DFT results

ferroelectric o-phase (Pca21) ZrO2 (001) layer between two grounded V-terminated VN (111) contacts, t_FE = 8 cation layers, B1-VN strained to the FE lattice, abrupt monodomain model, P vs. cubic fluorite; r2SCAN+rVV10 (remark: not checked against measurements; the electrode is strained by up to 5.0%); normal component of the zero-field polarization for the geometry of the film's central layers, measured from centrosymmetric cubic fluorite: 57.8 μC/cm2; D at the film center: 58.4 μC/cm2; through-thickness strain in the middle of the film relative to bulk strained to the same in-plane lattice: -0.3 %